formula & space group & system & method & remark & result \\
\hline
*AlBrI2 → *AlI2 + *Br on Al3Ti(110) (Al-terminated) & - & - & RPBE//rev-vdW-DF2 & this method puts whole depositions too far uphill & reaction energy for separately adsorbed reactants and products -0.06 eV \\
gaseous ZrOBr2⁻ & - & doublet, anion of: dibromooxozirconium & ωB97X-D3(BJ) & - & Hirshfeld atomic charge of Zr 0.29 e; Hirshfeld atomic charge of O -0.55 e; per-atom Br Hirshfeld charge -0.37 e; spin population (Hirshfeld) of the zirconium atom 0.95; spin population (Hirshfeld) of the oxygen atom 0.00; unpaired spin population on each bromine from Hirshfeld analysis 0.03 \\
the reaction Co(cyclo[CCHCHCHCH])(Cp)* → Co(Cp)* + cyclo[CCHCHCHCH]* on Co/Si-terminated CoSi(100) & - & - & harmonic transition-state theory on r2SCAN+rVV10//rev-vdW-DF2 & the same calculation in rev-vdW-DF2 missed its lab check on barriers; the energy of spin polarization is rev-vdW-DF2's; the slab's lower magnetic state isn't used & log10 k_fwd (s⁻¹) at 200 °C 2.9; log10 k_fwd (s⁻¹) at 300 °C 4.7; log10 k_fwd (s⁻¹) at 400 °C 6.0; common logarithm of the rate constant of the back reaction in s⁻¹ per site, at 300 °C and unit coverages 1.4 \\
[Ru(C2H4NO2)(H2O)4]⁺ cation in water & - & octahedral, singlet, ligand bound by 1 amine N and 1 carboxyl O; ligand, in any protonation state: glycinate & ωB97M-V/SMD//B3LYP-D4 with no outer waters & - & Ru IAO atomic charge 0.86 e; intrinsic atomic orbital charge on the glycinate ligand -0.49 e; mean net charge per inner-sphere water molecule in the intrinsic atomic orbital basis 0.16 e; highest IAO charge on any H atom 0.434 e \\
reaction Cu(Cp)* + H* → Cu* + CpH* on Al-terminated θ-CuAl2(001) & - & - & harmonic transition-state theory on optB88-vdW//rev-vdW-DF2 & the same calculation in rev-vdW-DF2 missed its lab check on barriers; the surface itself rearranges; the saddle is only one stage's, and another may be higher; DFT didn't follow the whole path & common logarithm of the rate constant of the back reaction in s⁻¹ per site, at 300 °C and unit coverages 4.1 \\
clean W(110) surface & - & reaction Mo(NtBu)2(NMe2)2 → Mo(NtBu)2(NMe2)* + NMe2* (Mo(NtBu)2(NMe2)2 = bis(tert-butylimido)bis(dimethylamido)molybdenum) at a full inhibitor layer of butanethiol (bound by BuSH → C4H9* + S* + ½ H2; 2.7 per nm²), less one molecule per cell,, 1.48 nm² cell, gas at 10 Pa & transition-state theory on r2SCAN+rVV10 & not checked against measurements; the product can fall back, so it assumes a further step that takes 1 s; with estimated vibrations & log10 of the site-normalized net reaction rate in s⁻¹ at 150 °C, with competing channels neglected -10.6; log10 of the site-normalized net reaction rate in s⁻¹ at 250 °C, with competing channels neglected -12.3; log10 of the site-normalized net reaction rate in s⁻¹ at 350 °C, with competing channels neglected -13.5 \\
zinc-blende AlAs & F-43m & interstitial Cu, charge +1, no free-carrier scattering, 1e20 defects/cm³ & r2SCAN + T-matrix and Boltzmann transport & this method missed its lab check on dopants that give free carriers; the defect's scattering is probably a little low & relative decrease in lattice thermal conductivity κ_L at 300 K 67 %; defect contribution to the thermal resistivity at 300 K 20 m K/kW \\
gas-phase reaction Sb(NEt2)3 + H2O → Sb(NEt2)2(OH) + HNEt2 & - & - & ωB97M-V//PBE0-D3(BJ) & not checked against measurements & reaction enthalpy ΔH_r at T = 298 K -29.1 kJ mol⁻¹; Gibbs free energy of reaction at 298 K and 1 bar -41 kJ mol⁻¹; Gibbs free energy of reaction at 500 K and 1 bar -52 kJ mol⁻¹; Gibbs free energy of reaction at 700 K and 1 bar -62 kJ mol⁻¹ \\
wet-etch step in which HF2⁻(aq) cleaves the Zn-O bond of Zn(OH)(H2O)2-OSn(OH)3 (a cluster standing in for IGZO, ITO or another oxide of In, Ga, Zn or Sn) & - & 3 further explicit waters, etchant at 1 mol/L, a path on which the metal first binds the new group & LC-ωPBE-D3(BJ)/SMD//B3LYP-D4 & this method missed its lab check; the metal has fewer neighbors than in many solids, so may react far more easily than its film; the metal may hold too few waters; ωB97M-V's barriers on metals are below measured ones; forms with a further bridge, which can be much lower, were left out & largest free energy barrier at 25 °C measured from the reactants or any preceding minimum 39.8 kJ mol⁻¹; log10(k_Eyring/s⁻¹) per bond at 25 °C with 1 mol/L etchant 5.8 \\
CHNH2(ads) → NH2(ads) + CH(ads) on IrSi(011) with Si termination, axes b < a < c & - & - & harmonic transition-state theory on optB88-vdW//rev-vdW-DF2 & the same calculation in rev-vdW-DF2 missed its lab check on barriers & log10 k_fwd (s⁻¹) at 200 °C 9.4; log10 k_fwd (s⁻¹) at 300 °C 10.1; log10 k_fwd (s⁻¹) at 400 °C 10.6; common logarithm of the rate constant of the back reaction in s⁻¹ per site, at 300 °C and unit coverages 8.0 \\
isolated slab with 6 metal-atom layers built from bulk ferroelectric Pca21 Hf0.5Zr0.5O2 in the (100) orientation & - & polar axis c, Hf and Zr in alternate planes, at +1.5% biaxial strain, bare & r2SCAN+rVV10 & not checked against measurements & bulk in-plane stress parallel to the 5.11 Å cell axis at the film's strain (negative if compressive) 6.57 GPa; σ_22 for bulk material strained to match the film (axis 2 in-plane and perpendicular to the 5.11 Å cell edge, tension positive) 6.76 GPa; absolute in-plane shear stress of the equally strained bulk along the 5.11 Å lattice vector 0.01 GPa \\
the third transition state in the aqueous cleavage of the Si-O bond of Si(OH)2-O in the ring Si(OH)2O(SiH2O)4 (a cluster model of SiO2) by water & - & 3 further explicit waters, in pure water, associative path; at this point: H transfer & B3LYP-D4/C-PCM & - & Si–O distance to the leaving group 1.888 angstrom; imaginary frequency magnitude 537 cm-1 \\